Simulation summary

According to SevenNet-l3i5 (machine-learned potential), Mo₄WRu₃ (space group I4/mmm) has an atomic volume of 15.4 Å^3/atom. According to r²SCAN, InAlSb2 (space group Pmm2) has an atomic volume of 32.2 Å^3/atom.